Simulation summary

HSE06 on r2SCAN geometries predicts that an O atom (bonded to 1 In, 1 Ga and 2 Zn at 1.87 to 2.14 Å) in low-density a-InGaZnO4 (ρ = 5.53 g/cm³) (defect-free, quenched sample 8) (remark: such values missed their lab check; a learned potential made the glass) has a quadrupole coupling C_Q of ¹⁷O of 3.35 MHz.

LAK on r2SCAN geometries gives an O atom (bonded to 1 Ga and 3 Zn; 3.45 Å from the defect) at an O vacancy holding one H (charge +1; as H on metal; the missing O was bonded to 1 In, 1 Ga and 2 Zn; nearest metals Ga at 1.8 Å, Zn at 1.9 Å, In at 2.4 Å, Zn at 2.6 Å and Ga at 3.6 Å) in amorphous InGaZnO_x (In/Ga/Zn molar ratio 1/3/2) (remark: such values missed their lab check; a learned potential made the glass) a quadrupole coupling C_Q of ¹⁷O of -2.72 MHz.

HSE06 on r2SCAN geometries predicts that an O atom (bonded to 3 In and 1 Zn; 2.83 Å from the defect) at an O vacancy (charge +2; the missing O was bonded to 4 In; nearest metals In at 2.1 Å, In at 2.2 Å, In at 2.6 Å, In at 2.9 Å and In at 3.5 Å) in amorphous In-Ga-Zn oxide (In:Ga:Zn = 2:1:1) (remark: such values missed their lab check; a learned potential made the glass) has a quadrupole coupling C_Q of ¹⁷O of 3.03 MHz.

LAK on r2SCAN geometries gives an O atom (bonded to 1 In and 3 Zn; 3.51 Å from the defect) at interstitial H (charge -1; as a hydroxyl; nearest metals Zn at 2.3 Å, In at 2.5 Å, In at 2.6 Å, In at 2.8 Å and In at 2.8 Å) in amorphous InZnO_x (In/Zn = 1/1) (remark: such values missed their lab check; a learned potential made the glass; metals trap two of the electrons, and in HSE06 such forms are almost never as stable as charge +1; includes a lasting rearrangement of the glass) a quadrupole coupling C_Q of ¹⁷O of 1.87 MHz.